Compound	System	Method	Remark	Result
α-cristobalite SiO2(101) with a single-silanol density of 4.9 nm⁻²	band of the symmetric C-H stretch of CH3 bonded to Si (3 modes per cell) at the reacting site before the step O-SiMe3* + ZrCp(NMe2)3 → O-Zr(C5H5)(NMe2)2* + SiMe3(NMe2) (earlier: SiMe3(NMe2) binds at O-H and loses NMe2 as HNMe2), simulation cell of 1.6 nm²	GGA-PBEsol	-	mean length of the bonds involved in the stretch 1.104 angstrom
the reaction HCl* + O* → OH* + Cl* on Al/Ru-terminated RuAl(110)	-	rev-vdW-DF2	this method missed its lab check; the top lies below the separated reactants or products	activation barrier with respect to the separately adsorbed reactants -0.03 eV
SiCl4 adsorption on NiSi(111) terminated by both Ni and Si, bearing 1.9 preadsorbed ethylcyclopentadienyl ligands per nm²	A = 1.54 nm²	optB88-vdW//rev-vdW-DF2	the same calculation in rev-vdW-DF2 missed its lab check on clean surfaces	E_ad (negative = bound) -0.62 eV
heavily lead-doped AlN (P63mc, 2.78% of the aluminum replaced, 1.3×10²¹ dopant atoms/cm³)	regularly spaced neutral dopants, constrained to the pristine r2SCAN cell, no SO coupling	r2SCAN meta-GGA	not checked against measurements	calculated mean energy of the minority-spin Pb s level in the gap (above the valence band edge) 3.46 eV; calculated bottom of the minority-spin Pb s level in the gap (above the valence band edge) 3.27 eV; calculated top of the minority-spin Pb s level in the gap (above the valence band edge) 3.56 eV; filling of the minority-spin Pb s level in the gap 0.0 %; share on Pb of the minority-spin Pb s level in the gap 34 %